Relaxed structures from a DFT study of Cd on Al's site at the threading screw (c-type) dislocation in AlN (P63mc)

They can include metastable forms and reference structures, such as a clean host or a free molecule. Learned potentials proposed many of the starting structures, and made any amorphous part.

The defect in the dipole's cell (Al335CdN336, charge -1), relaxed in r2SCAN:
672
Lattice="17.0646 -18.8737 2.4891 20.2065 18.8737 -2.4891 0 0 9.9566" pbc="T T T"
N 26.647 11.691 -1.421
N 17.383 11.667 -1.304
N 15.844 14.321 -1.261
N 20.462 11.696 -1.193
N 23.555 11.703 -1.234
N 18.911 14.406 -1.071
Al 14.234 9.875 -0.999
N 22.009 14.408 -1.035
Al 26.672 9.887 -0.883
Al 15.802 7.215 -0.815
Al 25.108 7.205 -0.769
Al 15.8 12.533 -0.785
N 20.446 17.11 -0.773
Al 17.355 9.878 -0.748
Al 23.56 9.897 -0.695
Al 25.121 12.584 -0.674
Al 17.345 4.5 -0.561
Al 23.552 4.512 -0.559
Al 18.9 7.188 -0.647
Al 22.002 7.199 -0.634
Al 20.453 9.892 -0.648
Al 18.901 12.586 -0.6
Al 22.009 12.59 -0.564
Al 20.448 4.496 -0.484
Al 17.333 15.273 -0.469
Al 20.45 15.28 -0.367
N 34.363 1.81 -0.234
N 4.913 4.511 -0.101
N 31.14 1.803 0.044
Al 1.797 0.887 0.102
Al 4.896 0.887 0.099
N 7.979 4.619 0.103
Al 14.117 -0.923 0.194
Al 35.95 0.882 0.153
N 9.332 2.079 0.178
N 32.827 4.508 0.204
N 27.913 -2.094 0.335
Al 7.939 0.931 0.256
Al 32.762 0.883 0.282
N 9.598 7.213 0.412
Al 15.771 -3.581 0.488
Al 25.067 -3.6 0.498
Al 6.452 3.6 0.488
N 11.07 -4.498 0.599
Al 29.73 -1.404 0.636
N 11.156 4.505 0.594
N 29.706 4.527 0.646
N 11.157 9.904 0.562
N 29.785 -4.553 0.727
Al 11.06 1.503 0.676
Al 12.669 -3.527 0.822
Al 7.979 6.355 0.815
N 12.707 7.206 0.771
Al 26.593 -6.351 0.912
Al 28.089 -3.851 0.932
Al 31.297 3.529 0.881
Al 9.445 3.775 0.889
N 28.187 7.208 0.86
N 14.256 9.901 0.901
N 12.87 1.962 1.038
N 26.634 9.89 1.017
N 7.982 -4.48 1.057
N 31.464 -1.947 1.101
N 26.581 4.545 1.072
N 14.277 4.552 1.099
N 15.814 7.208 1.084
N 25.066 7.218 1.127
N 17.362 9.895 1.148
N 15.811 12.592 1.106
Al 11.136 -6.283 1.176
N 9.566 -1.733 1.225
N 28.116 1.879 1.186
Al 11.116 6.306 1.176
N 23.536 9.911 1.205
N 25.093 12.604 1.228
Al 9.576 -8.987 1.311
Al 29.747 -6.325 1.314
N 17.339 4.473 1.338
N 23.507 4.517 1.341
Al 29.784 6.298 1.262
N 18.895 7.184 1.251
N 21.979 7.203 1.266
Al 12.672 9.001 1.336
N 20.446 9.903 1.252
N 18.906 12.61 1.298
N 21.998 12.61 1.335
N 4.905 -4.469 1.352
N 20.428 4.48 1.416
N 17.351 15.312 1.42
Al 8.021 -6.296 1.549
Al 9.569 -3.615 1.512
N 6.431 -1.77 1.534
N 24.985 1.863 1.467
Al 28.181 3.716 1.538
Al 28.224 8.992 1.455
Al 14.221 11.696 1.506
N 20.45 15.307 1.53
N 15.764 1.747 1.573
N 21.961 1.783 1.641
Al 12.701 3.681 1.562
Al 14.234 6.343 1.582
Al 26.646 6.334 1.613
Al 15.787 9.005 1.636
Al 31.322 -3.652 1.669
N 3.35 -1.765 1.68
N 34.376 -1.748 1.688
N 18.869 1.769 1.653
Al 25.101 9.002 1.708
Al 26.655 11.659 1.663
Al 17.333 6.294 1.813
Al 23.539 6.318 1.84
Al 18.895 8.988 1.806
Al 21.997 9 1.831
Al 17.344 11.684 1.772
Al 23.555 11.693 1.845
Al 15.766 14.383 1.779
Al 6.471 -3.605 1.92
N 26.332 -0.786 1.928
Al 15.77 3.604 1.912
Al 25.072 3.658 1.918
Al 20.441 6.295 1.902
Al 20.447 11.692 1.884
N 17.294 -0.932 1.98
N 20.399 -0.924 1.956
N 23.456 -0.912 1.96
N 1.796 0.927 2.002
N 4.9 0.934 2.004
Al 29.385 0.924 2.042
N 35.946 0.93 2.046
Al 18.883 14.388 2.007
Al 22.001 14.385 2.042
Al 3.358 -3.596 2.086
N 14.091 -0.977 2.115
N 7.945 0.945 2.121
Al 26.513 1.028 2.071
Al 18.88 3.599 2.062
Al 21.985 3.608 2.058
N 18.872 -3.614 2.248
Al 7.882 -0.882 2.23
Al 10.67 -0.711 2.208
Al 14.135 0.945 2.184
N 32.746 0.958 2.205
N 18.866 -14.374 2.338
N 21.986 -3.612 2.26
Al 27.876 -1.726 2.289
Al 32.695 -0.967 2.323
Al 4.891 -0.907 2.345
N 29.381 -0.793 2.273
Al 17.314 0.908 2.325
Al 20.425 0.91 2.343
Al 23.519 0.927 2.302
Al 20.428 17.075 2.295
N 15.742 -14.375 2.43
N 20.433 -6.297 2.432
N 15.754 -3.619 2.383
N 25.102 -3.601 2.389
Al 1.791 -0.906 2.391
Al 35.934 -0.909 2.401
N 10.972 1.005 2.439
N 6.471 3.625 2.393
N 17.314 -11.688 2.516
N 20.427 -11.677 2.488
N 18.876 -8.99 2.518
N 17.322 -6.301 2.486
N 23.553 -6.296 2.531
N 23.525 -11.639 2.612
N 15.768 -9.002 2.629
N 21.985 -8.975 2.554
N 14.2 -11.677 2.689
N 25.108 -8.977 2.746
N 14.212 -6.337 2.687
N 12.64 -3.679 2.727
Al 15.74 -1.769 2.721
Al 18.862 -1.783 2.651
Al 21.953 -1.776 2.66
Al 3.348 1.784 2.684
N 9.55 3.699 2.748
N 8.025 6.33 2.715
N 26.662 -6.273 2.816
N 28.159 -3.531 2.814
Al 24.987 -1.748 2.752
Al 6.431 1.789 2.781
Al 34.382 1.757 2.798
N 31.301 3.703 2.779
Al 17.312 -15.295 2.883
Al 20.418 -15.292 2.863
N 12.647 -8.987 2.881
Al 20.436 -4.477 2.901
Al 14.202 -15.302 3.048
Al 18.875 -12.596 3.036
N 11.082 -11.668 2.984
Al 17.332 -4.48 2.959
Al 23.548 -4.468 2.985
Al 4.905 4.489 2.974
Al 15.771 -12.6 3.135
Al 21.971 -12.581 3.085
Al 17.335 -9.9 3.143
Al 20.431 -9.884 3.109
Al 18.887 -7.184 3.066
Al 21.986 -7.17 3.095
N 11.089 -6.297 3.077
Al 9.489 1.854 3.052
N 11.157 6.278 3.076
Al 23.521 -9.858 3.229
N 9.538 -8.981 3.209
Al 15.794 -7.206 3.189
N 29.773 -6.245 3.21
Al 14.246 -4.537 3.172
Al 7.974 4.527 3.234
N 29.747 6.325 3.163
N 12.712 8.968 3.236
Al 14.231 -9.893 3.321
Al 25.085 -7.169 3.288
Al 26.627 -4.44 3.304
Al 12.728 -1.957 3.314
Al 32.893 4.538 3.252
Al 12.668 -12.59 3.372
N 7.96 -6.322 3.45
N 9.427 -3.719 3.382
Al 31.403 1.968 3.366
N 28.084 3.819 3.402
N 28.195 9.004 3.355
N 14.291 11.648 3.402
Al 26.636 -9.867 3.487
Al 12.684 -7.199 3.473
N 12.668 3.524 3.459
N 14.249 6.269 3.477
N 26.599 6.367 3.513
Al 9.566 7.197 3.482
N 15.818 8.964 3.533
Al 11.127 -9.891 3.615
Al 28.191 -7.167 3.611
N 31.317 -3.509 3.577
N 25.079 9.015 3.608
Al 11.128 9.891 3.642
N 26.639 11.681 3.563
Al 11.104 -4.51 3.665
N 29.637 1.458 3.725
Al 11.073 4.498 3.692
Al 29.77 4.525 3.727
N 17.35 6.263 3.712
N 23.524 6.302 3.741
N 18.914 8.968 3.705
N 21.997 8.994 3.732
N 17.393 11.657 3.666
N 23.553 11.709 3.745
N 15.902 14.331 3.666
Al 9.571 -7.204 3.833
Al 29.707 -4.435 3.812
N 6.431 -3.571 3.83
N 10.965 -1.37 3.801
N 15.785 3.56 3.803
N 25.05 3.629 3.824
N 20.444 6.273 3.802
N 20.466 11.693 3.785
N 26.564 1.077 3.868
Al 12.663 7.188 3.861
Al 28.219 7.21 3.929
N 18.934 14.393 3.908
N 22.02 14.409 3.942
N 3.341 -3.567 3.985
N 18.883 3.57 3.96
N 21.976 3.577 3.959
Al 14.237 9.867 3.981
N 7.903 -0.865 4.076
N 14.127 0.864 4.099
Al 26.664 9.884 4.1
Al 7.97 -4.59 4.173
Al 9.288 -2.051 4.208
N 4.879 -0.874 4.244
N 32.692 -0.88 4.245
N 17.31 0.875 4.218
N 20.428 0.879 4.242
N 23.53 0.883 4.205
Al 27.975 2.12 4.154
Al 14.199 4.485 4.154
Al 26.599 4.616 4.196
Al 15.78 7.182 4.162
Al 25.083 7.234 4.215
Al 17.351 9.866 4.225
Al 15.822 12.538 4.171
N 20.487 17.109 4.197
N 1.787 -0.876 4.289
N 35.933 -0.873 4.29
Al 12.465 1.766 4.26
Al 18.888 7.181 4.329
Al 21.989 7.202 4.348
Al 20.449 9.889 4.33
Al 23.551 9.906 4.285
Al 25.121 12.588 4.305
Al 4.902 -4.497 4.43
Al 17.316 4.488 4.415
Al 23.528 4.519 4.428
Al 18.908 12.577 4.377
Al 22.01 12.591 4.414
N 18.895 -1.812 4.549
Al 20.434 4.494 4.495
Al 17.376 15.27 4.5
N 25.111 -1.859 4.62
N 15.808 -1.825 4.616
N 22.008 -1.808 4.559
N 3.377 1.811 4.584
Al 15.712 1.8 4.594
Al 25.095 1.822 4.613
Al 20.468 15.28 4.606
Al 31.07 -1.87 4.663
Al 6.431 -1.805 4.671
Al 34.325 -1.794 4.705
N 6.515 1.81 4.682
Al 18.869 1.803 4.723
Al 21.992 1.803 4.722
N 34.441 1.814 4.693
N 17.312 -15.261 4.783
N 20.426 -15.259 4.763
N 20.457 -4.498 4.801
Al 3.341 -1.803 4.763
N 14.193 -15.26 4.944
N 18.879 -12.578 4.937
N 17.34 -4.507 4.858
N 23.6 -4.506 4.887
N 9.695 1.857 4.909
N 4.936 4.499 4.876
N 15.763 -12.576 5.036
N 21.989 -12.566 4.986
N 17.333 -9.896 5.043
N 20.442 -9.881 5.01
N 18.893 -7.194 4.967
N 22.01 -7.184 4.996
Al 20.454 -0.885 5.037
Cd 27.175 -0.886 4.955
N 23.554 -9.864 5.128
N 15.795 -7.226 5.088
N 14.273 -4.613 5.067
N 12.917 -2.073 5.146
Al 17.354 -0.885 5.052
Al 23.598 -0.89 5.055
Al 1.815 0.886 5.08
Al 4.931 0.883 5.087
Al 35.986 0.881 5.125
N 8.055 4.515 5.124
Al 17.302 -17.093 5.191
N 14.215 -9.875 5.22
N 25.143 -7.177 5.184
N 26.809 -4.436 5.205
Al 14.312 -0.928 5.221
Al 8.125 0.924 5.185
N 31.562 2.061 5.193
N 32.899 4.605 5.154
N 12.658 -12.532 5.265
Al 18.904 -3.579 5.325
Al 22.022 -3.577 5.33
Al 32.935 0.902 5.316
Al 18.87 -14.395 5.415
N 26.674 -9.885 5.384
N 12.655 -7.2 5.375
Al 15.802 -3.596 5.448
N 9.61 7.19 5.379
Al 15.766 -14.4 5.507
N 11.098 -9.876 5.515
N 28.256 -7.204 5.506
Al 20.447 -6.274 5.51
Al 25.15 -3.553 5.49
N 29.183 -1.762 5.486
Al 6.475 3.581 5.481
N 11.16 9.866 5.541
Al 17.332 -11.699 5.593
Al 20.427 -11.685 5.566
Al 18.888 -8.985 5.595
Al 21.983 -8.97 5.635
Al 17.349 -6.286 5.56
Al 23.556 -6.27 5.615
N 11.094 -4.497 5.564
Al 29.837 1.406 5.621
N 11.177 4.498 5.585
N 29.74 4.51 5.633
Al 23.516 -11.662 5.698
Al 15.8 -9.003 5.709
N 9.543 -7.192 5.733
N 29.905 -4.553 5.724
Al 11.189 -1.498 5.65
Al 14.237 -11.675 5.764
Al 25.094 -8.969 5.82
Al 14.275 -6.347 5.78
Al 9.577 3.528 5.809
Al 8.016 6.294 5.785
N 12.706 7.181 5.757
N 28.189 7.214 5.831
Al 26.682 -6.251 5.871
Al 12.806 -3.77 5.855
Al 31.429 3.729 5.94
N 14.271 9.857 5.879
Al 12.685 -8.991 5.959
Al 28.401 -3.492 6.023
N 9.379 -1.955 6.02
N 28.032 1.923 5.992
N 14.268 4.48 6.036
N 26.646 9.908 5.999
Al 11.132 -11.671 6.071
Al 11.135 -6.298 6.141
N 7.971 -4.545 6.077
N 26.611 4.552 6.101
N 15.813 7.175 6.058
N 25.077 7.219 6.114
N 17.378 9.859 6.124
N 15.865 12.51 6.072
N 12.684 1.736 6.199
Al 11.113 6.281 6.166
Al 29.778 6.3 6.229
N 18.905 7.17 6.23
N 21.993 7.189 6.248
N 20.457 9.893 6.231
N 23.544 9.912 6.185
N 25.108 12.614 6.204
Al 9.579 -8.987 6.287
Al 29.77 -6.316 6.3
N 4.907 -4.463 6.33
N 17.345 4.47 6.317
N 23.539 4.475 6.327
Al 12.677 8.976 6.313
N 18.924 12.592 6.28
N 22.011 12.608 6.314
N 20.445 4.469 6.396
Al 28.23 8.998 6.432
N 17.387 15.291 6.412
Al 9.549 -3.676 6.538
N 31.605 -1.851 6.534
N 25.138 1.717 6.528
N 15.817 1.772 6.498
Al 12.68 3.617 6.492
Al 28.187 3.645 6.542
Al 14.231 6.293 6.537
Al 14.255 11.643 6.476
N 20.476 15.305 6.506
Al 8.016 -6.335 6.552
N 34.513 -1.772 6.602
N 6.483 -1.741 6.567
N 18.898 1.767 6.625
N 22.007 1.761 6.624
Al 26.658 6.339 6.607
Al 15.796 8.973 6.61
Al 26.68 11.691 6.64
Al 31.419 -3.697 6.693
N 3.375 -1.761 6.664
Al 25.111 9.008 6.688
Al 17.34 6.287 6.792
Al 23.558 6.294 6.816
Al 18.909 8.97 6.786
Al 22.009 8.991 6.809
Al 17.377 11.637 6.753
Al 23.569 11.696 6.823
Al 15.872 14.252 6.8
Al 6.479 -3.599 6.899
N 20.454 -0.929 6.937
Al 15.779 3.605 6.889
Al 25.12 3.584 6.879
Al 20.452 6.285 6.881
Al 20.464 11.683 6.863
N 23.591 -0.955 6.952
N 17.349 -0.932 6.957
Al 30.07 -0.939 7.029
N 1.826 0.93 6.981
N 4.945 0.935 6.982
N 35.999 0.934 7.031
Al 18.892 3.596 7.037
Al 22.005 3.591 7.039
Al 18.919 14.374 6.985
Al 22.022 14.384 7.02
N 17.326 -17.062 7.091
Al 3.368 -3.593 7.067
N 14.306 -0.941 7.086
Al 26.759 0.839 7.143
N 8.151 0.98 7.106
N 18.893 -3.615 7.226
N 22.009 -3.625 7.231
Al 8.114 -0.943 7.174
Al 11.571 0.722 7.179
Al 14.364 0.885 7.197
N 32.96 0.938 7.178
N 18.879 -14.376 7.316
N 26.864 -1.098 7.349
Al 4.934 -0.904 7.327
Al 33.035 -0.892 7.321
N 29.97 0.84 7.347
Al 17.358 0.908 7.298
Al 20.456 0.905 7.32
Al 23.576 0.887 7.279
Al 20.475 17.07 7.284
N 15.763 -14.369 7.407
N 20.441 -6.302 7.411
N 25.133 -3.675 7.386
N 15.781 -3.622 7.354
N 11.28 -0.996 7.41
Al 1.823 -0.904 7.37
Al 36.01 -0.907 7.38
N 6.492 3.62 7.377
N 17.324 -11.685 7.494
N 20.436 -11.685 7.467
N 18.882 -8.993 7.496
N 21.991 -8.992 7.533
N 17.332 -6.303 7.462
N 23.555 -6.318 7.513
N 23.546 -11.678 7.593
N 15.777 -8.992 7.609
Al 18.902 -1.784 7.63
Al 22.014 -1.79 7.622
N 14.222 -11.646 7.664
N 25.107 -9.01 7.716
N 14.23 -6.323 7.68
N 12.701 -3.695 7.714
Al 15.818 -1.787 7.741
Al 25.151 -1.824 7.696
Al 3.377 1.785 7.659
Al 6.504 1.771 7.717
N 9.606 3.681 7.715
N 8.035 6.336 7.677
Al 20.433 -15.295 7.84
N 26.671 -6.366 7.759
Al 34.451 1.786 7.819
N 31.321 3.637 7.809
Al 17.326 -15.296 7.862
N 12.651 -8.977 7.859
Al 17.348 -4.485 7.933
Al 20.449 -4.48 7.877
N 28.272 -3.773 7.888
Al 14.222 -15.292 8.009
Al 18.881 -12.598 8.015
N 11.093 -11.656 7.974
Al 18.892 -7.186 8.044
N 11.094 -6.272 8.043
Al 23.548 -4.492 7.963
Al 12.761 -1.85 8.017
Al 4.916 4.481 7.955
Al 15.78 -12.593 8.111
Al 21.98 -12.595 8.066
Al 17.339 -9.898 8.123
Al 20.433 -9.891 8.088
Al 21.986 -7.185 8.073
Al 31.335 1.749 8.086
N 11.16 6.298 8.068
N 29.74 6.286 8.129
Al 23.527 -9.888 8.203
N 9.543 -8.963 8.188
Al 15.805 -7.2 8.177
N 29.802 -6.358 8.198
Al 26.631 -4.572 8.227
Al 14.277 -4.522 8.199
Al 8.001 4.538 8.163
N 12.711 8.979 8.213
Al 14.241 -9.875 8.303
Al 25.082 -7.21 8.25
Al 9.516 1.959 8.301
Al 32.898 4.492 8.271
N 28.198 8.989 8.332
Al 12.704 -12.54 8.362
Al 12.687 -7.189 8.447
N 8.002 -6.265 8.447
N 9.581 -3.518 8.436
Al 28.167 -2.034 8.427
N 28.192 3.554 8.443
N 12.819 3.722 8.361
N 14.288 6.325 8.438
N 14.275 11.656 8.379
Al 26.634 -9.895 8.462
N 31.462 -3.817 8.54
N 26.64 6.301 8.5
Al 9.565 7.197 8.466
N 15.825 8.986 8.511
Al 11.128 -9.878 8.597
Al 28.191 -7.216 8.591
N 25.094 8.998 8.585
Al 11.121 9.879 8.62
Al 11.178 -4.493 8.662
Al 11.143 4.511 8.651
Al 29.804 4.491 8.709
N 17.362 6.274 8.694
N 23.541 6.289 8.713
N 18.918 8.973 8.686
N 22.003 8.991 8.709
Al 9.588 -7.185 8.824
Al 29.798 -4.58 8.79
N 6.464 -3.556 8.79
N 29.884 -1.435 8.779
N 11.278 1.372 8.779
N 15.814 3.574 8.799
N 25.076 3.592 8.768
N 20.454 6.274 8.78
Al 12.678 7.202 8.827
N 18.902 3.571 8.936
N 21.992 3.574 8.937
Al 28.231 7.194 8.918
N 3.364 -3.566 8.966
N 14.338 0.867 9.044
Al 8.053 -4.482 9.131
N 8.125 -0.862 9.088
N 26.672 0.909 9.071
Al 26.658 4.515 9.146
Al 31.58 -2.064 9.194
Al 9.792 -1.762 9.244
N 4.94 -0.871 9.22
N 32.982 -0.863 9.169
N 17.36 0.875 9.198
N 20.442 0.877 9.219
N 23.538 0.867 9.172
Al 12.956 2.053 9.183
Al 14.278 4.591 9.152
N 1.822 -0.876 9.269
N 36.001 -0.878 9.283
Al 28.278 1.842 9.266
Al 4.935 -4.487 9.406
N 18.854 -1.814 9.529
N 21.95 -1.824 9.518
Al 25.098 1.848 9.548
N 24.993 -1.873 9.575
Al 6.54 -1.797 9.586
N 15.724 -1.811 9.643
N 3.351 1.814 9.558
N 6.44 1.828 9.613
Al 15.813 1.807 9.634
N 20.438 -15.259 9.74
Al 3.384 -1.801 9.735
Al 34.443 -1.805 9.746
Al 18.898 1.806 9.709
Al 22.002 1.805 9.698
N 17.325 -15.257 9.762
N 17.307 -4.501 9.837
N 20.426 -4.503 9.779
N 14.212 -15.253 9.914
N 18.879 -12.575 9.915
N 18.875 -7.193 9.946
N 23.533 -4.523 9.863
N 12.545 -1.857 9.875
N 15.764 -12.57 10.012
N 21.99 -12.575 9.966
N 17.323 -9.888 10.023
N 20.433 -9.885 9.988
N 21.985 -7.195 9.973
Al 17.309 -0.882 10.041
Al 20.415 -0.887 10.012
Al 23.489 -0.893 10.021
Al 26.465 -0.868 10.024
N 23.538 -9.883 10.102
N 15.765 -7.199 10.074
N 26.594 -4.643 10.121
N 14.19 -4.515 10.09
Al 17.334 -17.087 10.174
N 14.207 -9.878 10.202
N 25.087 -7.237 10.153
N 12.657 -12.563 10.261
N 12.639 -7.194 10.345
Al 18.876 -3.579 10.304
Al 21.978 -3.581 10.314
Al 18.879 -14.393 10.394
N 26.663 -9.893 10.365
Al 15.774 -14.391 10.482
Al 20.427 -11.688 10.544
N 11.093 -9.884 10.494
N 28.217 -7.218 10.497
Al 17.332 -6.28 10.543
Al 20.43 -6.277 10.489
Al 17.33 -11.693 10.571
Al 18.88 -8.984 10.574
Al 21.974 -8.977 10.611
Al 23.527 -6.287 10.586
Al 14.233 -11.682 10.748
Al 23.517 -11.672 10.668
Al 15.786 -8.99 10.689
N 9.545 -7.187 10.721
Al 25.07 -9 10.8
Al 14.231 -6.295 10.752
Al 12.678 -8.986 10.937
Al 11.125 -11.686 11.042
N 17.301 -17.061 12.075
